PBEsol run on Ru2CoPtSi8 [R3m] finished: computed band gap = 0.0 eV
revPBE+D3(BJ) run on Al1 In1 O3 [R32, rhombohedral], +1% biaxial strain in the (0001) plane finished: computed band gap = 2.2 eV
LDA run on Ge1 O8 Ti3 [Pm, monoclinic], +2% uniaxial strain along [010], other dimensions held finished: computed band gap = 2.6 eV
WC run on Al1 Li2 O4 Rh1 [P-3m1, trigonal] finished: computed band gap = 1.2 eV